Cd6In6MgZn3 (#1); DFT (PBEsol); mean distance from Zn to its 12 nearest neighbours 3.141 Å